PdIr₂Rh [R-3m] | r²SCAN | imaginary dielectric function ε2 (interband only) at 3 eV: 15 | imaginary dielectric function ε2 (interband only) at 5 eV: 4.3
Au₃Cu₃Pd₂ [Immm] | r²SCAN | spectral reflectance R(λ) at 450 nm: 54 % | spectral reflectance R(λ) at 550 nm: 62 % | spectral reflectance R(λ) at 633 nm: 67 % | spectral reflectance R(λ) at 650 nm: 67 %
GaCu₂DySr₂O₇ [Ima2] | r2SCAN+U (remark: 4f levels left out) | distance to the convex hull: 0.0 meV atom⁻¹ | theoretical density: 6.39 g/cc | net non-4f magnetic moment: 0.00 μB per formula unit
PuLi₂RbI₆ [R3] | r2SCAN+rVV10 | V/N: 38.2 Å³ per atom
hollandite Cr₄RbO₈ | r2SCAN+U | enthalpy of formation: -2.18 eV/atom
PtPdMg₃ [Cmcm] | r²SCAN | enthalpy of formation: -0.69 eV/atom
La2MoC2 [Pnma] | r²SCAN | PDOS(EF) of lanthanum 5d orbitals per eV per atom of La: 0.52 | PDOS(EF) of lanthanum 4f orbitals per eV per atom of La: 0.071 | PDOS(EF) of molybdenum 4d orbitals per eV per atom of Mo: 0.89 | PDOS(EF) of carbon 2p orbitals per eV per atom of C: 0.13
VNbCa₂O₆ [P-1] | r2SCAN+U | elastic constant C44: 83.1 GPa | elastic constant C55: 83.8 GPa | elastic constant C66: 125 GPa | elastic constant C14: 10.1 GPa | elastic constant C15: -6.0 GPa | elastic constant C16: 3.8 GPa
Ru₄Cr₉ [R-3m] | r²SCAN | average QTAIM charge of Cr: 0.30 e | average QTAIM charge of Ru: -0.67 e
LaZrCu [Cmcm] | r²SCAN | La 5d orbital occupancy per atom: 2.4 | mean energy of the filled lanthanum 5d states measured from the Fermi level: -1.76 eV | La 4f orbital occupancy per atom: 0.2 | mean energy of the filled lanthanum 4f states measured from the Fermi level: -1.27 eV | Zr 4d orbital occupancy per atom: 3.1 | mean energy of the filled zirconium 4d states measured from the Fermi level: -1.45 eV
Ir₅Sc₂Ge [Pbam] | r²SCAN | imaginary dielectric function ε2 (interband only) at 0.5 eV: 73 | imaginary dielectric function ε2 (interband only) at 0.75 eV: 50 | imaginary dielectric function ε2 (interband only) at 1 eV: 42 | imaginary dielectric function ε2 (interband only) at 1.25 eV: 38 | imaginary dielectric function ε2 (interband only) at 1.5 eV: 27 | imaginary dielectric function ε2 (interband only) at 2 eV: 24
UNTe [P4/nmm] | r²SCAN | Te 5s orbital occupancy per atom: 1.7 | mean energy of the filled tellurium 5s states measured from the Fermi level: -10.61 eV | Te 5p orbital occupancy per atom: 4.1 | mean energy of the filled tellurium 5p states measured from the Fermi level: -2.05 eV
Rh₅MnSe₈ [F-43m] | r²SCAN | V/N: 20.2 Å³ per atom
GaNiFeV [F-43m] | r²SCAN | DOS(EF): 0.64 per eV per atom
ZnCaGe [P6₃/mmc] | r²SCAN | intraband plasma frequency: 1.20 eV | RMS Fermi velocity: 3.38 ×10⁵ m/s | bulk resistivity × electron mean free path: 146 ×10⁻¹⁶ Ω m² | lowest Drude plasma frequency: 0.95 eV | maximum plasma energy ħω_p: 1.31 eV | ρ × λ (best axis): 146 ×10⁻¹⁶ Ω m²
Tl₂PO₃ [Pbca] | r²SCAN | hole mass along the a-axis: 0.90 m_e | hole effective mass along c: 3.8 m_e | effective mass of holes in the b direction: 5.7 m_e